compound  space group  method  remark  formation energy [eV/atom]  lab value
BaSrCaWO<sub>6</sub>  Cm  r2SCAN+rVV10  -  -3.12  -
Ta<sub>4</sub>WMoPt<sub>2</sub>  Amm2  LAK  doubtful: it includes the strain energy of another functional's geometry  -0.35  -
Hf<sub>2</sub>VC  P6<sub>3</sub>/mmc  r²SCAN  -  -0.35  -
BP  Fm-3m  RPA@r2SCAN  -  0.72  BP (phase not stated): formation enthalpy = -27.6 kcal/mol (298 K, crystalline, fluorine bomb calorimetry)
Zn<sub>3</sub>CdGa<sub>2</sub>P<sub>2</sub>N<sub>8</sub>  P1  r2SCAN+SOC  -  -0.50  -
Sr<sub>2</sub>ZnAsBi  P2<sub>1</sub>/m  PBEsol  -  -0.81  -
Hg<sub>2</sub>SSe  I-42d  LDA  -  -0.29  -
Mg2AsPS6  R3  r2SCAN+D3(BJ)  -  -0.87  -